{"compound": "B2 ErMg", "method": "r²SCAN", "mean Bader atomic volume of erbium [Å³]": 26.1, "mean Bader atomic volume of magnesium [Å³]": 27.1}
{"compound": "Li₂CoSnO₄", "space_group": "P2/m", "method": "r²SCAN+U", "formation energy relative to the convex hull [meV atom⁻¹]": 17, "mass density [g/cc]": 5.34, "E_form (SOC) [eV per atom]": -1.890}
{"compound": "SrAg", "space_group": "Cmcm", "method": "r²SCAN", "mean net atomic charge of Sr from Bader analysis [e]": 1.29, "mean net atomic charge of Ag from Bader analysis [e]": -1.29}
{"compound": "CsK₂PuCl₆", "space_group": "R3", "method": "r²SCAN+rVV10", "V/N [Å³ per atom]": 35}
{"compound": "Ti₂AuZn", "space_group": "P4/mmm", "method": "r²SCAN", "average interband ε₂ between 800 and 2500 nm": 27}
{"compound": "Eu₂IrH₅", "space_group": "I4mm", "method": "r²SCAN", "formation energy per atom [eV per atom]": -0.7}
{"compound": "Fr₂USe₄", "space_group": "I4/mmm", "method": "r²SCAN+rVV10", "effective hole mass parallel to the ab plane [m_0]": 0.80, "mh* along c [m_0]": 2.9}
{"compound": "Rb₄LiCu₃F₁₂", "space_group": "I4/mmm", "method": "r²SCAN", "in-plane (ab) electron effective mass [m_0]": 0.51}
{"compound": "CaMg2FeH8", "space_group": "P-3m1", "method": "r²SCAN", "bulk modulus B0 [GPa]": 60}
{"compound": "Pd₈Al₂Se", "space_group": "C2/m", "method": "r²SCAN", "principal component of the electric field gradient at the aluminum site [×10²¹ V/m²]": 0.37, "η of the EFG at Al": 0.88, "size of the Al NMR quadrupolar coupling CQ [MHz]": 1.30, "maximum aluminum nuclear quadrupole resonance (NQR) frequency [MHz]": 0.350, "principal component of the electric field gradient at the selenium site [×10²¹ V/m²]": 3.22, "η of the EFG at Se": 0.79}
{"compound": "KEuIrH₆", "space_group": "F4̄3m", "method": "r²SCAN", "electron band mass [m_0]": 0.68}
{"compound": "La6CoCl11", "space_group": "P42/n", "method": "r²SCAN+rVV10", "mean Bader atomic volume of lanthanum [Å³]": 22.5, "mean Bader atomic volume of cobalt [Å³]": 26.9, "mean Bader atomic volume of chlorine [Å³]": 27.3}
{"compound": "kieserite-type ZnSeO₄·H₂O", "method": "r²SCAN + spin-orbit coupling", "VB spin splitting [meV]": 0.00, "valence-band linear Rashba/Dresselhaus spin-splitting coefficient [eV Å]": 0.00, "conduction-electron spin splitting [meV]": 0.00, "SOC-induced spin-splitting parameter α (conduction band) [eV Å]": 0.00}
{"compound": "BaPdGe2", "space_group": "R-3m", "method": "r²SCAN", "Fermi-level density of states [per eV per atom]": 0.34}
{"compound": "Ta₃NbC", "space_group": "C2/m", "method": "r²SCAN", "optical dielectric constant (real part, 633 nm)": -1.0, "dielectric loss factor ε″ at 633 nm wavelength": 23}
{"compound": "Na₂CeNpCl₈", "space_group": "P1̄", "method": "r²SCAN+U", "principal component of the electric field gradient at the sodium site [×10²¹ V/m²]": 0.47, "η of the EFG at Na": 0.77, "size of the Na NMR quadrupolar coupling CQ [MHz]": 1.17, "maximum sodium nuclear quadrupole resonance (NQR) frequency [MHz]": 0.641}